## dissociation of adsorbed CH2CHCHCH into adsorbed CH2CHCCH and H on Ir(100)
r2SCAN+rVV10//rev-vdW-DF2 results
remark: the same calculation in rev-vdW-DF2 missed its lab check
activation barrier from the adsorbed reactant: 0.33 eV